Computed values

Compound & Space group & Functional & Surface energy [J/m²] \\
\hline
Ti13Pt19N6(110) surface & Pm-3m & r2SCAN & 2.07 \\
Sr2NiNbO6(110) surface & I4/m & r2SCAN & 1.35 \\
MgBeF4(110) surface & Cmcm & r²SCAN+rVV10 & 0.72 \\
Sr2YGa2S6F(101) surface & P-42_1m & r²SCAN+rVV10 & 0.62 \\